First-principles data

At the PBE0-D3(BJ) level, the gas-phase reaction BiMe2Cl → BiMe2 + Cl shows a Bi-L bond length in the reactant (L = leaving ligand, bound through Cl) of 2.463 Å, a total Mayer-Wiberg bond order to the leaving ligand of 0.79, a relaxed force constant of the bond that breaks of 182 N/m, a q_Bader(leaving ligand) in the reactant of -0.58 e and an electronic bond dissociation energy without fragment relaxation of 344 kJ/mol. According to PBE0-D3(BJ), the gas-phase reaction BiCl3 → BiCl2 + Cl has a Bi-L bond length in the reactant (L = leaving ligand, bound through Cl) of 2.423 Å, a total Mayer-Wiberg bond order to the leaving ligand of 0.85, a relaxed force constant of the bond that breaks of 201 N/m, a q_Bader(leaving ligand) in the reactant of -0.52 e and an electronic bond dissociation energy without fragment relaxation of 326 kJ/mol.